[PBEsol on HSE06 geometries] wurtzite GaN (space group P63mc), In on Ga's site next to a vacancy of Ga, charge 0, spin 3/2, about Cs symmetry, nucleus: Ga with 4 N at 1.92 to 1.95 Å, 3.88 Å from the atom with the most spin, mean of 2 alike: quadrupole coupling eQVzz/h of ⁶⁹Ga = 9.60 MHz, net spin on the atom (in its Voronoi cell) = -0.001 electrons
[PBEsol on HSE06 geometries] monoclinic ZrO2 (space group P21/c), F on O's site next to Ga on Zr's site, charge +1, spin 1/2, on the O site with 3 Zr at a mean 2.09 Å, about C1 symmetry (remark: a lower, rearranged state exists): net spin on all the F atoms = 0.00 electrons, net spin on all the Ga atoms = -0.01 electrons, net spin on all the O atoms = 1.04 electrons, net spin on all the Zr atoms = -0.03 electrons
[B2GP-PLYP-D3(BJ)//ωB97X-D3(BJ)] gaseous LaH(tBu)2, name: bis(tert-butyl)hydridolanthanum (remark: not checked against measurements): vertical ionization energy = 6.95 eV, adiabatic ionization energy = 6.09 eV, vertical electron affinity = 0.29 eV, adiabatic electron affinity (the anion is rearranged) = 0.55 eV, anion vertical detachment energy (the anion is rearranged) = 0.62 eV
[DD-RSH-CAM] ζ-niobia, Cl_O, occupying 8f with 2 Nb neighbours at an average 1.94 Å (remark: a lower state may be missing; this method missed its lab check): transition level below conduction band (+1/0) = 0.79 eV, transition level below conduction band (0/-1) = 0.24 eV
[HSE06] zinc-blende Si0.5Ge0.5, Co_Si, an ordered alloy, charge -2, spin 3/2, about Td symmetry, nucleus: Co with 4 Ge at 2.36 Å, part of the defect and with the most spin: net spin on the atom (in its Voronoi cell) = 2.461 electrons, net s spin on the atom (in its PAW sphere) = 0.017 electrons, net p spin on the atom (in its PAW sphere) = 0.091 electrons, net d spin on the atom (in its PAW sphere) = 2.196 electrons
[optB88-vdW//rev-vdW-DF2] the reaction SiOCH3* → CH3O* + Si* on Si-terminated ZrSi2(021) (axes c < a < b) (remark: not checked against measurements): reaction energy (each species adsorbed separately) = -0.47 eV
[PBEsol ΔSCF on r2SCAN+rVV10 geometries] CoSi2(111) (bare, Si-Co-Si termination), Cl atom (bonded to Si of the surface; one of 2 alike) of reacted NbCl5 (split into Cl3Nb (on Co and Si) and 2 × Cl (on Si)), coverage 0.91 × 10¹⁴ cm⁻² (remark: its lab check passed, but had no case like this; other products may be lower): core-level Cl 2p3/2 binding energy (from the Fermi level, calibrated to one measured line) = 198.30 eV
[RPBE//r2SCAN+rVV10] hydrogen-terminated Ge(001)-2×1 surface, reaction GeH3(g) + H* → GeH4(g) (abstraction by a radical) at a surface Sn atom next to Ge, lateral cell area of 2.56 nm² (remark: not checked against measurements): reaction energy (from the separated reactants to the separated products) = -0.99 eV, reaction energy (from the separated reactants to the adsorbed products, before desorption) = -0.88 eV, desorption energy of the gaseous product = -0.11 eV
[rev-vdW-DF2] reaction SiH3N(CH3)2* → N(CH3)2* + SiH3* on Co/Si-terminated CoSi(100) precovered with 3.4 N(CH3)2 per nm², lateral cell area: 1.17 nm² (remark: the barrier may be too high, as the path starts above the reactants' lowest state): N-Si distance in the transition state (breaking bond) = 2.58 Å, magnitude of the transition state's imaginary frequency (rigid slab) = 94 cm-1, net Bader charge on the adsorbate in the transition state = -0.39 e, zero-point correction to the forward barrier = -0.02 eV
[HSE06 on r2SCAN geometries] a-InGaZnO (In:Ga:Zn = 1:4:1), O atom (bonded to 2 Ga and 1 Zn; 3.61 Å from the defect) at an O vacancy holding two H (charge 0; as two H on metals; the missing O was bonded to 2 Ga and 1 Zn; nearest metals Ga at 1.8 Å, Ga at 2.4 Å, Zn at 2.6 Å, Ga at 3.0 Å and Ga at 3.6 Å) (remark: such values missed their lab check; a learned potential made the glass; includes a lasting rearrangement of the glass): quadrupole coupling C_Q of ¹⁷O = 5.78 MHz
[ωB97X-D3(BJ)] gas-phase reaction Ga(OH)F2 + H2O → Ga(OH)2F + HF: reaction entropy at 298 K and 1 bar = -14.5 J/(mol K), zero-point contribution to the reaction enthalpy = -1.2 kJ/mol
[HSE06 ΔSCF on r2SCAN+rVV10 geometries] hydroxylated bixbyite Y2O3(111), with 3.1 bridging OH per nm², Cl atom (in ClMoO2; bonded to Mo, and to Y of the surface) of reacted MoO2Cl2 (split into ClMoO2 (on O and Y) and Cl (on Y)), coverage 0.52 per nm² (remark: not checked against measurements; other products may be lower): core-level Cl 2p3/2 binding-energy shift (relative to Cl bonded to Mo in gaseous MoO2Cl2) = -3.92 eV